| Formula | Symmetry | Case | Theory | Remark | Result |
|---|---|---|---|---|---|
| SrAu2O4 | I41/a | N on O's site | hybrid DFT (HSE06) | - | transition level above valence band (0/-1) 2.56 eV; transition level below conduction band (0/-1) 0.70 eV |
| LaAsO4(101) surface | I41/a | La termination above O | DFT (r2SCAN) | - | outer atoms move out from slab middle (La) -0.27 Å |
| rutile TiO2 | - | Zn_i | hybrid DFT (HSE06) | further charges may be stable | zero phonon line (hole capture at charge +1) 3.22 eV; relaxation energy (hole capture at charge +1) 0.86 eV; mean phonon energy (hole capture at charge +1) 82 meV; lower bound on the Huang Rhys factor (hole capture at charge +1) 10.4; classical barrier to nonradiative capture (hole capture at charge +1) 1.63 eV; emission peak if radiative (hole capture at charge +1) 2.36 eV |
| Sr2GeO4 | P21/c | neutral O vacancy, site 4e at 0.28 0.52 0.06, O-rich | DFT (r2SCAN) | - | unrelaxed formation energy 4.60 eV; change of net moment 0.0 μB |
| Sr2IrO4 | I4/mmm | (001) surface, ending in O over Sr | DFT (r2SCAN) | - | work function 2.55 eV |
| KPO2NH(11-20) surface | R-3 | K termination above O, from the bulk band edges | hybrid DFT (HSE06) | - | electron affinity -0.31 eV |
| LaSbO4(100) surface | P21/c | O termination above La | DFT (r2SCAN) | - | tensile surface stress averaged over directions 0.0 N/m |
| Mn3Fe2Si3(10-11) surface | P63/mcm | Mn termination above FeSi | DFT (r2SCAN) | - | moment within spheres of topmost atoms (Mn) 3.68 μB; moment within spheres of topmost atoms (Fe) 2.38 μB |
| GdCoSi(001) surface | P4/nmm | Gd termination above Si | DFT (r2SCAN) | - | moment within spheres of topmost atoms (Gd) 7.12 μB |
| Sm2(C4O4)3·4H2O | P21/c | - | r2SCAN+rVV10 | - | exfoliation energy without relaxing the layer 91.7 meV/Å²; layer spacing in the crystal 8.23 Å; shortest contact between layers 1.67 Å |
| diamond-cubic Ge | Fd-3m | As on Ge's site next to interstitial F | hybrid DFT (HSE06) | - | binding energy (positive if they attract) (Fermi level at the valence band's top) 0.21 eV; binding energy (positive if they attract) (Fermi level at mid-gap) 0.46 eV; binding energy (positive if they attract) (Fermi level at the conduction band's bottom) 0.46 eV; binding energy (positive if they attract) (between neutral defects) 1.20 eV |
| ordered Sn0.25Ge0.75O2 | Immm | H_i | hybrid DFT (HSE06) | - | transition level above valence band (+1/0) 3.28 eV; transition level below conduction band (+1/0) 0.02 eV |
| ZnSnP14 | Pnma | Ge_P, on the 8d position, fractional coordinates 0.02, 0.58, 0.85 | r2SCAN with HSE06 band edges | further charges may be stable | emission width at 300 K (electron capture at charge 0) 0.30 eV |
| Y2Mo3Si4(100) surface | P21/c | Si termination above Y | DFT (r2SCAN) | - | work function 4.12 eV |
| La6Sn2Si | Amm2 | (010) surface, ending in La over Sn | DFT (r2SCAN) | - | outer atoms move out from slab middle (La) -0.07 Å |
| Rb2(OH)Br | P21/m | interstitial Rb, in the growth that favours it most | r2SCAN+rVV10 with HSE06 band edges | - | formation energy with Fermi level at valence band top (charge +1) -2.48 eV; formation energy with Fermi level at valence band top (charge 0) 2.39 eV |